Calculated properties

Compound	Space group	Method	Remark	Result	experiment
MnCo2Zn4	R-3m	MACE-MPA-0 (machine-learned potential)	doubtful: the cells may differ in a second way, such as a distortion that only some of them made, so their differences needn't come from the stated change	softest optical mode frequency at q = 0 (negative if unstable) 102.0 cm⁻¹	-
InGa2Zn	P4/mmm	OFR2	-	mean atomic volume 19.3 A^3/atom	-
CrB-type TiB	-	r²SCAN	-	E_f -0.89 eV per atom	TiB (Pnma): formation enthalpy -160 kJ/mol (298 K)
Ti₂CoPb	F4̄3m	HSE	doubtful	calculated band gap 0.26 eV	-